Calculated properties

Within r2SCAN+D3(BJ)-ATM, Cu2Al2Te2SeS (P1) is found to have a volume of 23.1 Å³/atom.

LaSc3 (P-6m2) was studied in DFT (PBEsol), where its lowest optical phonon at the zone centre (negative if imaginary) equals 55.52 cm⁻¹.

Within mBEEF, GaAlSb2 (I-42d) (remark: doubtful) is found to have an electron effective mass of 0.07 m_e.

Within revTPSS, Sc6In4AlGa (I4/mmm) is found to have a density of states within about 0.4 eV of the Fermi level of 0.833 states/eV per atom.

Mg7ZnO8 (Pmmm) was studied in DD-r2SCANH, where its calculated smallest direct gap equals 7.715 eV.

Within r2SCAN meta-GGA, Mg5S3SeTe (Imm2) (remark: doubtful) is found to have a hole mass (harmonic mean over directions) of 0.655 m_e.

Within r2SCAN meta-GGA, Sc2YN3 (Cmcm) is found to have a density of 4.873 g/cm³, a mean distance to the nearest neighbour of 2.244 Å, a lattice constant a of 4.659 Å, a lattice constant b of 13.87 Å, a lattice constant c of 4.658 Å and a mean distance from the Y site to its 6 nearest neighbours of 2.353 Å.

Y3Pd2Ga (P4/mmm) was studied in HSE06 hybrid DFT, where its calculated band gap equals 0.00 eV.

Within BEEF-vdW, Pb3ZnSeTe3 (Pm) is found to have a formation energy of -0.38 eV/atom.

Within HSE06 hybrid DFT, ScAu2Sn (P4/mmm) is found to have a density of states within about 0.2 eV of the Fermi level of 0.473 states/eV per atom, a mean Fermi velocity of 7.140 10⁵ m/s, a shear modulus (Hill average) of 34.18 GPa, a Young's modulus (Hill average) of 92.53 GPa, an elastic constant C11 of 146.7 GPa and an elastic constant C12 of 79.92 GPa.

Within DFT-LDA, OsO4 (I-42m) (at 8 GPa) is found to have a lowest optical phonon at the zone centre (negative if imaginary) of 198.3 cm⁻¹.

Within r2SCAN meta-GGA, CaPdO3 (R-3) is found to have a lattice constant a of 5.388 Å, a lattice constant c of 15.05 Å, a density of 5.121 g/cm³ and a mean distance to the nearest neighbour of 2.054 Å.

Lu2NiZn (Fm-3m) was studied in DFT (PBEsol) (remark: doubtful: two programs disagree under PBEsol), where its electron-phonon coupling constant λ equals 0.326.

ZnLaPt (P4/nmm) was studied in DFT (PBEsol), where its bulk modulus equals 92 GPa.

Hg5SSe4 (I4/mmm) was studied in SevenNet-l3i5 (machine-learned potential), where its shear modulus (Hill average) equals 14.77 GPa, its Young's modulus (Hill average) equals 40.67 GPa, its elastic constant C11 equals 79.04 GPa, its elastic constant C12 equals 42.52 GPa, its elastic constant C13 equals 46.60 GPa and its elastic constant C33 equals 65.92 GPa.

VMoN2 (Pnnm) was studied in optB88-vdW, where its density of states within about 0.2 eV of the Fermi level equals 0.480 states/eV per atom.

Ta2Ni (Fmmm) was studied in HSE06 hybrid DFT, where its calculated band gap equals 0.00 eV. Measurements on Ta2Ni (C16, I4/mcm) find a band gap of 0 eV (a metal, no gap).

Within r2SCAN meta-GGA, TiRhAg2 (I4/mmm) is found to have a volume of 15.6 Å³/atom.

Within DFT (PBEsol), Ti2VC2Si (P3m1) is found to have a resistivity at 300 K of 18.7 μΩ cm.

Be2CdZn3Se6 (P3m1) was studied in PET-OMat-S (machine-learned potential), where its bulk modulus equals 58 GPa.

Within MACE-MPA-0 (machine-learned potential), Hf3Nb5Ru4 (I4/mmm) is found to have a shear modulus (Hill average) of 58.08 GPa, a Young's modulus (Hill average) of 159.7 GPa, a highest zone-centre vibration of the computed cell of 227.3 cm⁻¹, an energy of mixing from Hf2Ru and Nb2Ru in the P4/mmm structure of 42.52 meV/atom, a Poisson's ratio (Hill average) of 0.375 and a longitudinal speed of sound in a polycrystal of 5.091 km/s.

Within HSE06 hybrid DFT, Hg2BeSSe2 (P3m1) is found to have a calculated band gap of 0.45 eV.

Within PET-OMat-S (machine-learned potential), Nb4TiCN4 (P-6m2) is found to have a formation energy of -1.05 eV/atom.

Zn2SSe (I-42d) (biaxial ε∥ = +0.5%, (110) plane) was studied in HSE06 hybrid DFT, where its volume equals 21.6 Å³/atom.

Within r2SCAN+rVV10, AlNiP (I4/mmm) is found to have a density of states within about 0.2 eV of the Fermi level of 0.385 states/eV per atom.

Within PET-MAD-S 1.6 (machine-learned potential), Li2ZnGeS4 (I-42m) is found to have a bulk modulus of 48 GPa.

CuAgGa2O4 (P2/m) was studied in GW (G0W0@r2SCAN), where its calculated band gap equals 1.94 eV.

Fe4CoSn (P4/mmm) was studied in DFT (PBEsol), where its density of states within about 0.4 eV of the Fermi level equals 0.924 states/eV per atom, its spin polarisation near the Fermi level equals -12.93 %, its highest zone-centre vibration of the computed cell equals 305.8 cm⁻¹ and its largest spin moment on one atom equals 2.637 μB.

Within r2SCAN meta-GGA, Ca2SrCl6 (P-62m) (remark: doubtful) is found to have a hole mass (harmonic mean over directions) of 1.121 m_e.

Within r2SCAN meta-GGA, Ga3Al2N4P (Cm) (biaxial ε∥ = +1%, (010) plane) is found to have a volume of 12.6 Å³/atom.

Within MS1, Cs2ZrCl6 (P-3m1) (uniaxially strained by +1.5% along [1-100]) is found to have an energy relative to the unstrained cell of 0.328 meV/atom and a uniaxial stress, positive in tension of 0.295 GPa.

Within N12-SX, CsVOBrCl3 (P1) (+2% biaxial strain in the (100) plane, other dimensions held) is found to have a calculated band gap of 2.24 eV.